Simulation summary

compound	symmetry	functional	result
HoCu3Fe4O12	Im-3	r²SCAN+U	G 102 GPa; modulus of elasticity in tension 264 GPa; transverse contraction ratio 0.29; crystal density 6.43 g/cm³; bulk modulus (K) 212 GPa; elastic anisotropy index Aᵁ 0.00
NbAsO4	P-1	r²SCAN	conduction-band effective mass 1.90 m_e
La6RhIr2Au	R3	r²SCAN	density of states at the Fermi level with spin-orbit coupling 0.66 per eV per atom
V12MnAl3	Pmmm	r²SCAN	⟨V_Bader⟩(V) 13.0 Å^3; ⟨V_Bader⟩(Mn) 16.1 Å^3; ⟨V_Bader⟩(Al) 14.7 Å^3